First-principles data

* cubic OsAl (Pm-3m), sodium diffusion by exchange with a vacancy, on Os's site, paired with a vacancy of Os: RPBE on r²SCAN geometries (remark: not checked against measurements; an upper bound; activation energies built on it missed their lab check) 3D migration barrier 2.82 eV, highest transition-state energy among the impurity hops, referenced to the ground-state impurity–vacancy complex 0.75 eV
* sinoite (Si2N2O), iron at the silicon position, net spin 4 μB at charge 0 and 5 μB at charge -1: HISS (remark: such values missed their lab check) vertical emission energy for radiative electron capture at charge state 0 5.08 eV, vertical optical ionization energy, electron to the conduction band, initial charge state -1 6.96 eV, vertical emission energy for radiative hole capture at charge state -1 0.47 eV, vertical optical transition energy for hole ionization at q = 0 2.35 eV
* reaction of adsorbed RhCl(CO)2 with adsorbed Al to give adsorbed Rh(CO)2 and adsorbed AlCl on Rh(211) pre-covered with 5.6 Al atoms per nm², 1.07 nm² cell: r²SCAN+rVV10//rev-vdW-DF2 (remark: the same calculation in rev-vdW-DF2 missed its lab check on clean surfaces' barriers; the slab's lower magnetic state isn't used) transition-state energy relative to that on the clean surface, both referenced to the gas phase 0.78 eV
* As2Se3 (amorphous), reaction As-Se + H2 → As-H + H-Se of one molecule with one As-Se bond, at one 2.45 Å bond picked as typical, with the attacked As bonded to 3 Se, and the leaving Se to 2 As at an angle of 85° to the bond: transition-state theory on r²SCAN+rVV10 (remark: not checked against measurements; a learned potential made the glass; no tunnelling or back reaction) log10 of the attempt frequency in s⁻¹ at 900 °C, including the zero-point energy factor 12.6
* the reaction SiCl4* → SiCl3* + Cl* on Si-terminated tetragonal WSi2(112) precovered with 7.2 N per nm², 1.24 nm² cell: RPBE//rev-vdW-DF2 (remark: the barrier may be too high, as the path starts above the reactants' lowest state; the saddle has no imaginary mode on a rigid slab; the surface itself rearranges; the layer rearranges into a higher form than its reference, and a lower one may exist; the clean surface's value is doubtful) transition-state energy relative to that on the clean surface, both referenced to the gas phase 0.97 eV
* zinc-blende GaP (F-43m), interstitial boron (B_i) diffusion, path: the lowest for long-range travel, charge -1: r2SCAN (remark: not checked against measurements) migration energy barrier 0.89 eV
* Ga-Zn-O in the amorphous phase (Ga:Zn at. ratio 1:1), O atom (bonded to 1 Ga and 2 Zn; 2.69 Å from the defect) at an O vacancy holding two H (charge 0; as two H on metals; the missing O was bonded to 2 Ga and 1 Zn; nearest metals Ga at 1.7 Å, Ga at 2.0 Å, Zn at 2.4 Å, Zn at 3.0 Å and Zn at 3.3 Å): r2SCAN (remark: not checked against measurements; a learned potential made the glass; with the core hole its sign may differ) ΔE_B(O 1s, initial state) with respect to the pristine-film O average -0.38 eV, initial-state ΔBE(O 1s) vs. the same atom without the defect 0.18 eV
* V_O near the GeO2/Ge(001) interface, 0.9 Å into the amorphous GeO2 from interface 2, at a site bonded to 2 Ge: HISS (remark: one site in one model; shallow levels aren't counted) stable charge state throughout the Ge band gap 0.00 e
* initially clean Mo(100) surface with N at a coverage of 2.5 × 10¹⁴ cm⁻², recoil ejection of N from the surface, kick along the outward normal to the N atom, which has 5 N-Mo bonds to the surface and is outermost, 0.79 nm² cell at 0 K, one trajectory after a recoil of 7.974 eV: r²SCAN molecular dynamics local magnetic moment in the atomic spheres of the N at 5.28 fs 0.01 Bohr magnetons, local magnetic moment in the atomic spheres of the N at 11.43 fs 0.01 Bohr magnetons, local magnetic moment in the atomic spheres of the N at 18.12 fs 0.92 Bohr magnetons, local magnetic moment in the atomic spheres of the N at 30 fs 1.54 Bohr magnetons, local magnetic moment in the atomic spheres of the N at 46.42 fs 1.75 Bohr magnetons, local magnetic moment in the atomic spheres of the N at 68.87 fs 1.85 Bohr magnetons
* gaseous InMe(OMe), name: methoxo(methyl)indium: G0W0@ωB97X-D3(BJ)//ωB97X-D3(BJ) (remark: not checked against measurements) binding energy of occupied level 13 counted down from the HOMO, degenerate levels counted once 21.1 eV, binding energy of occupied level 14 counted down from the HOMO, degenerate levels counted once 21.9 eV, binding energy of occupied level 15 counted down from the HOMO, degenerate levels counted once 24.2 eV, binding energy of occupied level 16 counted down from the HOMO, degenerate levels counted once 24.5 eV, binding energy of occupied level 17 counted down from the HOMO, degenerate levels counted once 29.3 eV
* OH-terminated amorphous SiO2 (4.1 OH nm⁻²), band of the wag of CH2 bonded to C and N (mixed with the umbrella of CH3 bonded to C; 2 modes per cell) at the reacting site after the step O-H* + SiMe3(NEt2) → O-SiMe2(NEt2)* + CH4, 1.5 nm² cell: rev-vdW-DF2 (remark: not checked against measurements; one small patch, and a learned potential made the glass; the product may have lower forms) IR intensity per cell with the field normal to the surface 7.6 km/mol
* orthorhombic TiSi (Pnma), copper at the silicon position: optB86b-vdW on r²SCAN geometries (remark: not checked against measurements) defect formation energy of dissolved Cu, chemical potentials fixed by bulk Cu and bulk Si 1.28 eV
* reaction Ni(EtCp)2(g) + SiCl4(g) + H2(g) → NiSi(s) + 2 cyclo[C(CHCH3)CHCHCHCH](g) + 4 HCl(g): r²SCAN+rVV10//rev-vdW-DF2 (remark: this method missed its lab check, putting depositions too far uphill) electronic energy change of the reaction, ΔE 4.24 eV, ΔG_rxn (200 °C, each gas at 1 bar) 1.76 eV, ΔG_rxn (300 °C, each gas at 1 bar) 1.30 eV, ΔG_rxn (400 °C, each gas at 1 bar) 0.84 eV
* aqueous-phase Ge-O bond scission by H3PO4 in the SiGe oxide model cluster Ge(OH)3-OSiH3, no further explicit waters, etchant at 1 mol/L, associative path: ωB97M-V/SMD//B3LYP-D4 (remark: this method missed its lab check) electronic energy change on forming the reactant complex from the isolated reactants -48.2 kJ/mol, E_el(TS1) − E_el(separated reactants) for Ge–O bond formation with H transfer -14.0 kJ/mol, electronic energy of the intermediate (IM, adduct) relative to the separated-reactant asymptote -32.5 kJ/mol, relative electronic energy of TS2 (Ge-O scission, separated reactants as zero) -20.4 kJ/mol, product complex (PC) electronic energy relative to infinitely separated reactants -37.5 kJ/mol
* m-HfO2, vacancy on the oxygen sublattice paired with barium at the hafnium position, charge -1, spin 1/2, on the O site with 3 Hf at a mean 2.08 Å, about C1 symmetry, nucleus: Hf with 6 O at 1.99 to 2.24 Å, 3.59 Å from the atom with the most spin: PBEsol on HSE06 geometries (remark: hardly checked against measurements for such a metal; the orbital term is left out, and may be large; the isotropic part lacks core polarization) isotropic component of the ¹⁷⁷Hf hyperfine tensor 135 MHz, dipolar ¹⁷⁷Hf hyperfine coupling constant T (A∥ = a_iso + 2T) 12.2 MHz
* tetragonal HfSiO4 (I4_1/amd), phosphorus at the silicon position paired with lanthanum at the hafnium position, charge +1, spin 1/2, about C2v symmetry, nucleus: Si with 4 O at 1.61 to 1.62 Å, 4.18 Å from the atom with the most spin, mean of 2 alike: r²SCAN on HSE06 geometries (remark: not a gapped ground state in this method; the isotropic part lacks core polarization) isotropic hyperfine interaction with the ²⁹Si nucleus 5.85 MHz, anisotropic ²⁹Si hyperfine constant b (A∥ = a + 2b) -0.35 MHz